{"compound": "cubic MnHfF₆", "space_group": "Fm-3m", "method": "the RPA on formation and cohesion (on r2SCAN's orbitals)", "cohesive energy by the RPA [eV per atom]": 5.19}
{"compound": "CuAt", "space_group": "F-43m", "method": "derived from VASP (r2SCAN) and from the RPA on formation and cohesion (on r2SCAN's orbitals)", "excess of the RPA's formation energy over the functional's [eV per atom]": -0.16}
{"compound": "tetragonal Co₂O₃ (cobaltic oxide)", "space_group": "I-4m2", "method": "r2SCAN+U+rVV10", "bulk modulus [GPa]": 75}
{"compound": "MgBePN3", "space_group": "Cc", "method": "r2SCAN", "density [g/cm³]": 3.21, "energy above competing phases [meV/atom]": 16, "cohesive energy [eV/atom]": 5.01}
{"compound": "monoclinic NaMgAlIrO₆", "space_group": "C2", "method": "r2SCAN+rVV10", "density [g/cm³]": 4.89, "cohesive energy [eV/atom]": 5.10}
{"compound": "rhombohedral LiPb₃MnTa₄S₉", "space_group": "R3m", "method": "r2SCAN+rVV10", "net moment [μB per atom]": 0.00}
{"compound": "hexagonal ZrTiCrMn₃ (21-30)", "space_group": "P6₃mc", "method": "r2SCAN", "work function [eV]": 3.96}
{"compound": "Cr3Mn3C", "space_group": "Fd-3m", "method": "r2SCAN", "largest atomic moment [μB]": 3.16, "magnetisation [T]": 0.15, "size of the spin polarisation at Fermi level [%]": 6}
{"compound": "BaMn2O4", "space_group": "I41/a", "method": "r2SCANh", "largest atomic moment [μB]": 3.18, "magnetisation [T]": 0.00, "lead of parallel spins over the best other order [meV per magnetic atom]": -35}
{"compound": "monoclinic Sr₂Ca₂NiMnNb₂O₁₂ (100)", "space_group": "Cc", "method": "r2SCAN", "surface energy [J/m²]": 1.25}
{"compound": "Ti3Cu3Sb4", "space_group": "R3m", "method": "r2SCAN+rVV10", "density [g/cm³]": 6.98, "energy above competing phases [meV/atom]": 78, "cohesive energy [eV/atom]": 4.12, "states at Fermi level [per eV per atom]": 0.27}
{"compound": "hexagonal ZnWN₂", "space_group": "P6₃mc", "method": "r2SCAN", "density [g/cm³]": 10.91, "cohesive energy [eV/atom]": 5.19, "states at Fermi level [per eV per atom]": 0.014}